Computed values

Crystal & Symmetry & Method & Interband imaginary permittivity ε″ at 3 eV & Interband imaginary permittivity ε″ at 5 eV \\
\hline
VCo$_6$Ga & P4/mmm & DFT (r2SCAN) & 19 & 6.2 \\